1. Zr3VS8 (#10): DFT (LDA) (remark: doubtful: it includes the strain energy of another functional's geometry) energy of formation -1.45 eV/atom
2. Ag5InBiO6 (#149): DFT (LDA) energy of formation -0.82 eV/atom